DFT results

We ran RPBE at r2SCAN's lattice on a Mg–C defect pair (Mg_Hf–C_O) in monoclinic hafnia (charge state +1, 3-fold coordinated O site, C1 symmetry) and found that its mean separation of the defect's carbon atom from 2 neighbouring oxygen atoms is 1.435 angstrom.

When a F–C defect pair (F_O–C_Si) in α-quartz silica (q = -1, point group C1) is calculated with r²SCAN, the mean separation of the defect's carbon atom from 2 neighbouring oxygen atoms is 1.408 angstrom, the fluorine–silicon bond distance in the defect center is 1.655 angstrom and the total spin moment m_spin is 0 μB.